Simulation summary

With DFT (PBEsol), we obtain for a neutral F vacancy in CsSnF2Br (space group Cm, No. 8) (35-atom host supercell) a net spin moment of the cell of 1 μB.